{"compound": "α-cristobalite SiO2(101) with 2.4 trimethylsilyl-capped oxygen atoms and 2.4 OH groups per nm²", "system": "loss peak (mostly the O-H stretch of OH bonded to Si) in the infrared difference spectrum (after less before, reacting groups only, field normal to the surface, 20 cm-1 line width) of the step O-H* + SiMe3(NMe2) → O-SiMe3* + HNMe2, computational cell 1.6 nm² in area", "method": "r²SCAN+rVV10", "remark": "such values missed their lab check in r2SCAN+rVV10; one of several forms of this termination; the product may have lower forms", "harmonic frequency [cm-1]": 3801}